Computed values

LaScIn6 (P4/mmm), +2.4% (001) biaxial strain / GGA-PBEsol (remark: doubtful) / N(E) within ~0.2 eV of E_F: 0.514 states/eV per atom / strain energy: 9.660 meV per atom
PtPdNi2Si4 (Pm), -2.4% (010) biaxial strain / GGA-PBE / N(E) within ~0.2 eV of E_F: 0.325 states/eV per atom / strain energy: 7.845 meV per atom / mean in-plane stress (negative in compression): -3.457 GPa
CoNi6Al (P4/mmm), cell parameters taken from TiNi6Al / GGA-PBE / N(E) within ~0.2 eV of E_F: 1.202 states/eV per atom / spin polarization around the Fermi energy: -64.20 % / maximum local spin moment: 1.889 μ_B
YScTi2O6 (P-3m1) / GGA-PBE / N(E) within ~0.2 eV of E_F: 0.479 states/eV per atom / spin polarization around the Fermi energy: 58.03 % / maximum local spin moment: 0.337 μ_B
PtCoOSe (R3m), -3.6% (10-10) biaxial strain / GGA-PBE / N(E) within ~0.2 eV of E_F: 0.429 states/eV per atom / ⟨v_F⟩: 3.203 10⁵ m/s / mean in-plane stress (negative in compression): -11.41 GPa
Au3In (Pm-3m) / GGA-PBEsol / N(E) within ~0.2 eV of E_F: 0.314 states/eV per atom / ⟨v_F⟩: 11.61 10⁵ m/s
CuPt-ordered In2SbAs (R3m) / GGA-PBE / N(E) within ~0.2 eV of E_F: 0.036 states/eV per atom / relative energy E_rel (reference: I-42d structure): 14.80 meV per atom
TiNbC2 (R-3m) / r2SCAN meta-GGA / N(E) within ~0.2 eV of E_F: 0.308 states/eV per atom / ⟨v_F⟩: 6.434 10⁵ m/s